First-principles data

| compound | symmetry | theory | formation energy [eV/atom] |
|---|---|---|---|
| CaMgSi2P4 | I-4 | PET-MAD-S 1.6+D3(BJ) (machine-learned potential) | -0.62 |